Simulation summary

Calculations on Sn$_6$Au$_5$Ni (space group R$\bar{3}$) with PET-OMat-S (machine-learned potential) yield a polycrystalline shear modulus in the Voigt-Reuss-Hill approximation of 16.32 GPa, a polycrystalline Young's modulus (Hill) of 45.73 GPa, a highest Γ-point phonon frequency of the simulation cell of 190.8 cm-1, a formation energy referenced to the P63/mmc phases of AuSn and NiSn of 21.50 meV/atom, a Poisson's ratio ν$_H$ in the Hill approximation of 0.401 and a longitudinal acoustic velocity (polycrystalline average) of 3.038 km s⁻¹.
Calculations on Be$_2$Si$_2$PSb$_3$ (space group C2) with GGA-PBEsol yield an atomic volume of 22.0 Å³/atom.
Calculations on NiYP$_2$ (space group I$\bar{4}$m2) with HSE yield an enthalpy of formation of -1.15 eV/atom.
With GGA-PBEsol, we obtain for Sn$_2$NiAuPd (space group P3m1) (remark: without LO-TO splitting) a highest optical phonon frequency at Γ of 212 cm-1.
Calculations on VTi2W3 (space group P4/mmm) with rev-vdW-DF2 yield an atomic volume of 15.4 Å³/atom.
With GGA-PBEsol, we obtain for MgMoAu2 (space group P4/mmm) an elastic stiffness c13 of 145.1 GPa, an elastic stiffness c33 of 192.4 GPa, an elastic stiffness c44 of 84.67 GPa, a Drude plasma energy ħω_p averaged over directions of 6.075 eV, an in-plane Drude plasma frequency of 6.934 eV and a Drude plasma energy ħω_p along the c axis of 3.815 eV.
Calculations on VMg3Se4 (space group P-43m) with vdW-DF-cx yield an atomic volume of 27.8 Å³/atom.
With r²SCAN, we obtain for SrMgAuAg (space group R3m) a resistivity ρ at 300 K of 10.2 μΩ-cm.